Computed values

Task: estimate the HISS result for fluorine incorporated in place of oxygen in an amorphous oxide of In, Ga and Zn in the atomic ratio 1:1:2 (oxygen position formerly bound to one gallium (1.82 Å) and two zinc atoms (1.96, 1.97 Å)) (remark: a learned potential made the glass; not checked against measurements; one site in one model).
Answer: reaction energy of filling the O vacancy (negative if favourable) (from ½F2, charge 0 when empty and +1 when filled, Fermi level at the conduction band minimum) -4.41 eV and reaction energy of filling the O vacancy (negative if favourable) (from ½F2, charge +2 when empty and +1 when filled, Fermi level at the conduction band minimum) -5.18 eV

Q: What does ωB97M-V//ωB97X-D3(BJ) give for gaseous NH (name: imidogen) (remark: a ground state's spin is unsure)?
A: The change in the cation's energy on relaxing from the neutral's geometry is -0.02 eV.

Task: estimate the r²SCAN result for an In atom (bonded to 5 O and 1 H; to 6 O without the defect; 2.15 Å from the defect) at an O vacancy holding two H (charge +2; as one H on metal and a hydroxyl; the missing O was bonded to 1 In, 1 Ga and 1 Zn; nearest metals Ga at 1.8 Å, Zn at 2.1 Å, In at 2.1 Å, Ga at 3.0 Å and Zn at 3.6 Å) in amorphous mixed oxide of indium, gallium and zinc in the atomic proportions 2:1:1 (remark: not checked against measurements; a learned potential made the glass; includes a lasting rearrangement of the glass; without the cell's charged background, about 0.2 eV higher per unit of positive charge; with the core hole its sign may differ).
Answer: initial-state In 1s binding-energy shift (relative to its element's mean in the defect-free film) -0.06 eV and initial-state In 1s binding-energy shift (relative to the same atom without the defect) 0.62 eV

Q: What does r²SCAN+rVV10//rev-vdW-DF2 give for the elementary step CF3C(O)O* + * → CF3CO* + O* on Ir(111) (remark: not checked against measurements)?
A: The reaction energy (each species adsorbed separately) is 0.30 eV.

Q: What does B2GP-PLYP-D3(BJ)//ωB97X-D3(BJ) give for the gas-phase ion-pair formation e⁻ + MoClBr2 → MoBr2⁺ + Cl⁻ + e⁻ (remark: not checked against measurements)?
A: The thermochemical threshold energy at 0 K is 8.79 eV.

Q: What does r²SCAN+rVV10 give for an unsupported (100) thin film of β-phase (C2/m) Ga2O3 with a thickness of 4 cation layers (indexing cell: 12.2 × 3.0 × 5.8 Å, adsorbates: none) (remark: this method missed its lab check)?
A: The change from the bulk in the spacing between cation layers 1 and 2 (counted from the surface, mean of both faces) is -0.1 % and the change from the bulk in the spacing between cation layers 2 and 3 (counted from the surface, mean of both faces) is -1.6 %.

Q: What does r²SCAN on r²SCAN+rVV10 geometries give for a C atom (in a molecule with no bond to the surface; bonded to 2 C and Si) of intact adsorbed SiPh(OMe)3 on (101) surface of α-cristobalite SiO2 with a single-silanol density of 4.9 nm⁻² (θ = 0.61 nm⁻²)?
A: The Bader charge of C (ground state) is -0.69 e, the Bader charge of C (with the core hole, counting its charge) is -1.52 e and the adsorbate's gain of Bader electrons with the core hole (which overstates the charge transfer) is 0.05.

Task: estimate the RPBE-D3//r²SCAN+rVV10 result for BMe3 adsorbed on bare Si(100), with buckled dimers (p(2×2)) (coverage 0.85 per nm², reacted: split into BC2H6 (on Si) and CH3 (on Si), 1 B-C bond opened) (remark: the same calculation in r2SCAN+rVV10 missed its lab check; other products may be lower).
Answer: reactive adsorption energy from the gas (negative if exothermic) -1.78 eV

Q: What does r²SCAN give for an O atom (bonded to 4 In; 2.45 Å from the defect) at an O vacancy (charge +2; the missing O was bonded to 3 In and 1 Ga; nearest metals In at 2.2 Å, In at 2.3 Å, In at 2.4 Å, Ga at 2.4 Å and In at 3.1 Å) in amorphous mixed oxide of indium, gallium and zinc in the atomic proportions 4:1:1 (remark: such values missed their lab check; a learned potential made the glass)?
A: The quadrupole coupling C_Q of ¹⁷O is 3.77 MHz and the field-gradient asymmetry η is 0.32.

Task: estimate the r²SCAN+rVV10 result for the band of the C-H stretch of CH3 bonded to N (the 5th highest in wavenumber of 5 such; one mode per cell) at the reacting site after the step Hf(NMe2)4 → Hf(NMe2)3* + NMe2* on clean (0001) surface of ruthenium (simulation cell of 1.0 nm²) (remark: the product may have lower forms).
Answer: mean length of the stretching bonds 1.112 Å and Cartesian force constant between the bond's two atoms (along the bond) 24.4 eV/Å²

Task: estimate the HSE06 on r²SCAN geometries result for a Ga atom (neighbours O at 1.84, 1.85 and 1.90 Å; H at 1.53 Å; nearest metal Ga at 2.83 Å; 1.53 Å from the defect) at an O vacancy holding one H (charge -1; as H on metal; the missing O was bonded to 3 Ga; nearest metals Ga at 1.6 Å, Ga at 1.8 Å, Ga at 2.1 Å, Ga at 3.4 Å and Ga at 3.6 Å) in amorphous mixed oxide of indium, gallium and zinc in the atomic proportions 1:3:2 (remark: such values missed their lab check; a learned potential made the glass; metals trap two of the electrons, and in HSE06 such forms are almost never as stable as charge +1).
Answer: quadrupole coupling C_Q of ⁷¹Ga -30.4 MHz and field-gradient asymmetry η 0.70

Task: estimate the dielectric-dependent range-separated hybrid r²SCAN result for NH2_S defect in free-standing single-layer 2H-MoS2.
Answer: most stable charge with Fermi level in mid gap 0.00 e, highest stable charge 1 e and lowest stable charge -1 e

Task: estimate the one-shot HSE06 on r²SCAN+rVV10 orbitals and geometries result for a free-standing (001) slab of antipolar orthorhombic (Pbca) Hf0.5Zr0.5O2 with 6 cation layers (clean film at a biaxial strain of +3%, Hf planes alternating with Zr planes, indexed to a 10.0 × 5.2 × 5.1 Å bulk cell) (remark: not checked against measurements; the k-mesh can miss a band edge).
Answer: ionisation energy (mean of both faces) 8.80 eV, electron affinity (mean of both faces) 3.44 eV and calculated band gap (counting any surface states) 5.36 eV

Task: estimate the RPBE ΔSCF on r²SCAN+rVV10 geometries result for a Mo atom (in Cl2MoO; bonded to O and 2 Cl, and to 3 Al of the surface) of the adsorbed product of the step MoO2Cl2 → MoOCl2* + O* on clean (111) surface of aluminum (θ = 0.91 nm⁻²) (remark: not checked against measurements; the product may have lower forms; about the mean of a spin-split line; less sure for a transition metal in a compound).
Answer: core-level Mo 3d5/2 binding-energy shift (relative to Mo bonded to 2 O and 2 Cl in gaseous MoO2Cl2, after adding the adsorbate-free surface's work function) -6.97 eV

Task: estimate the r²SCAN+rVV10 result for a free-standing (101) film of 6 cation layers cut from tetragonal (P42/nmc) HfO2 (indexed on a 3.6 × 3.6 × 5.2 Å cell, bare, doped with 1 Al for Hf and 1 interstitial H per 45 Å² cell, dopants in the second cation layer) (remark: this method missed its lab check; the doped film is only metastable; the doped film is only metastable with the dopants in the middle).
Answer: segregation energy from the film's middle (negative if favorable) -0.460 eV per Al

Task: estimate the r²SCAN result for the (11-20) IDB* in indium(III) nitride [#186] (remark: not checked against measurements).
Answer: fault energy 243 mJ/m²

Task: estimate the HSE result for the Ta interstitial in monoclinic hafnium dioxide (remark: a lower state may be missing; this method missed its lab check on levels).
Answer: emission width at 300 K (hole capture at charge +3) 0.63 eV

Task: estimate the HSE06 on r²SCAN geometries result for a Zn atom (bonded to 4 O; 3.95 Å from the defect) at an O vacancy holding one H (charge -1; as H on metal; the missing O was bonded to 2 Ga and 1 Zn; nearest metals Ga at 1.8 Å, Zn at 1.9 Å, Ga at 2.7 Å, Ga at 3.1 Å and Ga at 3.4 Å) in amorphous mixed oxide of indium, gallium and zinc in the atomic proportions 1:1:4 (remark: such values missed their lab check; a learned potential made the glass; it may ionize in a larger cell; metals trap two of the electrons, and in HSE06 such forms are almost never as stable as charge +1; the sign means little, as η is near 1).
Answer: quadrupole coupling C_Q of ⁶⁷Zn -13.0 MHz

Q: What does rev-vdW-DF2 give for CCHCHCHCHC on Mo(110)?
A: The net Bader charge on the adsorbate is -2.21 e, the work function change on adsorption (one adsorbate per 1.12 nm²) is -0.40 eV and the highest harmonic wavenumber of the adsorbate is 3060 cm-1.

Q: What does RPBE//rev-vdW-DF2 give for WH adsorbed on W(110) (remark: the same calculation in rev-vdW-DF2 missed its lab check)?
A: The formation energy (against W(s) and H2(g)) is 0.84 eV.

Task: estimate the r²SCAN ΔSCF on HSE06 geometries result for a Si atom (bonded to 1 F at 1.58 Å and 3 O at 1.60 to 1.62 Å; bonded to the added F; 2.5 Å into the amorphous SiO2 from the interface) at an O vacancy with added 2 F (charge 0; 0.4 Å into the amorphous SiO2 from the interface) in a stack of atomistic model 2 of SiO2 on the (001) surface of silicon (remark: atoms' shifts narrowly missed their lab check; one small model of the interface; the frozen core made Si's shifts 12% too large in test molecules; includes this model's interface dipole).
Answer: core-level Si 2p binding-energy shift (relative to the mean line inside the Si without the defect) 4.32 eV

Q: What does ωB97M-V/SMD//B3LYP-D4 give for the aqueous cleavage of the Ge-Ge bond of GeH(GeH3)(OH)-GeH3 (a cluster model of germanium) by HF (3 further explicit waters, etchant at 1 mol/L, direct path with no adduct) (remark: this method missed its lab check)?
A: The electronic energy of the reactant complex relative to the separated reactants is -36.1 kJ/mol, the electronic energy of the transition state relative to the separated reactants (Ge-F forms, Ge-Ge breaks and 2 H transfers) is 94.4 kJ/mol and the electronic energy of the product complex relative to the separated reactants is -42.1 kJ/mol.

Q: What does ωB97X-D3(BJ) give for the gas-phase reaction Hf(N(CH3)2)3Cp + HOSiH2OSiH2OH → Hf(OSiH2OSiH2OH)(N(CH3)2)2Cp + HN(CH3)2 (second reactant: a molecular model of a pair of neighbouring silanols; surface modeled: silica)?
A: The Hf-N distance (reacting bond in the first reactant) is 2.05 Å, the Hf-N Mayer bond order (reacting bond in the first reactant) is 1.04, the Hirshfeld charge on the Hf in the first reactant is 0.63 e, the H-O distance (reacting bond in the second reactant) is 0.97 Å and the H-O Mayer bond order (reacting bond in the second reactant) is 0.93.

Task: estimate the RPBE on rescaled r²SCAN geometries result for a free-standing [100] nanowire (d = 0.55 nm) of PtAl [#198] (8 atoms per unit cell, composition Al4Pt4) (remark: not checked against measurements; partly reconstructed from the ideal cut).
Answer: excess energy over the bulk crystal (0 K) 0.902 eV/atom and excess energy per nominal surface area (0 K) 1.33 J/m²